Calculated properties

Compound, Space group, Case, Method, net magnetic moment μ [μB per atom]
Co3Ge, "Pm-3m, cubic", -, OFR2, 0.8
Ga2Mn2LaC, "P4/mmm, tetragonal", -, r2SCAN meta-GGA, 0.9
AgCo2Ru, "P3m1, trigonal", 9 GPa, OFR2, 0.8
In2NiS4, "C2/m, monoclinic", -, BEEF-vdW, 0.0
Zn2MnBa2As2O2, "I4/mmm, tetragonal", "(001) biaxial strain, ε = -1%", AM05, 0.5
Y2TiIn2, Immm, -, HSEsol, 0.4
CdRuSrBaO6, "Cm, monoclinic", -, AM05, 0.2
Fe2BiSbO8, Immm, "+2.4% uniaxial strain along [100], other dimensions held", TASK, 0.0